Calculations on CdZn2Te3 [Cc, #9] with r²SCAN+rVV10 yield a dE_g/dP of 89.0 meV/GPa, a computed volume deformation potential of the band gap a_V of -4.34 eV, a computed a_V (lowest direct gap) of -4.34 eV and a bulk modulus (K) of 48.8 GPa. With r²SCAN+U+rVV10 shifted to the HSE06 gap, we obtain for NaNpVCl6 [P-31c, #163] a n(E ⊥ c) at 589 nm of 1.80 and a RI at 589 nm (along c) of 1.74.